Simulation summary

crystal; symmetry; case; theory; remark; result
SrPd3B; #74; in the unit cell of SrNi3B; GAM; -; density of states N(E) averaged over approximately EF ± 0.2 eV 0.292 states/eV per atom
MnCu4Al5; #123; -0.75% isotropic strain within the (100) plane; GAM; doubtful; density of states N(E) averaged over approximately EF ± 0.2 eV 0.317 states/eV per atom
Ba2WCuO6; #139; under biaxial strain of +2% in the (001) plane, other dimensions fixed; BEEF-vdW; -; "density of states N(E) averaged over approximately EF ± 0.2 eV 0.152 states/eV per atom; spin polarization near EF -48.48 %; maximum site-projected spin moment 0.605 μ_B"
MgRuCo2C; #123; +3% isotropic strain within the (001) plane; PBEsol; -; "density of states N(E) averaged over approximately EF ± 0.2 eV 0.966 states/eV per atom; spin polarization near EF -73.17 %; maximum site-projected spin moment 0.947 μ_B; MAE per atom (> 0 for easy axis) -0.070 meV per atom; magnetocrystalline anisotropy energy density (positive for an easy axis) -0.949 MJ/m³; orbital contribution to the magnetic moment of the most magnetic element 0.023 μ_B"
HfRuGe; #187; -; MS-B86bl; -; "density of states N(E) averaged over approximately EF ± 0.2 eV 0.631 states/eV per atom; mean Fermi speed 4.643 10⁵ m/s"
VAg3; Pm-3m; -; WC; -; "density of states N(E) averaged over approximately EF ± 0.2 eV 0.713 states/eV per atom; mean Fermi speed 3.569 10⁵ m/s; spin polarization near EF 33.80 %; maximum site-projected spin moment 2.610 μ_B; Hill shear modulus 31.50 GPa; E_VRH 86.34 GPa"
CPb3; Pmmn; -; PBEsol; -; density of states N(E) averaged over approximately EF ± 0.2 eV 0.443 states/eV per atom
Ir3Si2; #164; -1% isotropic strain within the (0001) plane; LDA; -; "density of states N(E) averaged over approximately EF ± 0.2 eV 0.203 states/eV per atom; strain energy 3.272 meV per atom; average in-plane normal stress (+ tensile, − compressive) -3.649 GPa"
TaNbPd; #129; -; LAK; -; density of states N(E) averaged over approximately EF ± 0.2 eV 0.763 states/eV per atom
MnNi6Cd; #187; -; r²SCAN-L; -; "density of states N(E) averaged over approximately EF ± 0.2 eV 0.795 states/eV per atom; spin polarization near EF -50.87 %; maximum site-projected spin moment 3.594 μ_B"
Sr3Ga; #123; -; HSE12s; -; "density of states N(E) averaged over approximately EF ± 0.2 eV 0.669 states/eV per atom; Hill shear modulus 11.67 GPa; E_VRH 28.58 GPa; elastic stiffness constant C11 33.90 GPa; elastic stiffness constant C12 9.96 GPa; elastic stiffness constant C13 10.91 GPa"
V2MoO6; #162; +3.6% isotropic strain within the (0001) plane; r2SCAN; -; "density of states N(E) averaged over approximately EF ± 0.2 eV 0.336 states/eV per atom; spin polarization near EF 100 %; maximum site-projected spin moment 1.516 μ_B; strain energy 28.49 meV per atom; average in-plane normal stress (+ tensile, − compressive) 12.59 GPa"
ZrTaNb6; Amm2; -; WC; -; density of states N(E) averaged over approximately EF ± 0.2 eV 1.549 states/eV per atom
Fe3CuSi4; #146; -; r2SCAN; -; "density of states N(E) averaged over approximately EF ± 0.2 eV 0.519 states/eV per atom; spin polarization near EF -38.83 %; maximum site-projected spin moment 0.817 μ_B"
TiMoP2; #194; -; LDA; -; density of states N(E) averaged over approximately EF ± 0.2 eV 0.473 states/eV per atom
RhCu3; #139; -; MS-B86bl; -; "density of states N(E) averaged over approximately EF ± 0.2 eV 0.696 states/eV per atom; mean Fermi speed 2.167 10⁵ m/s"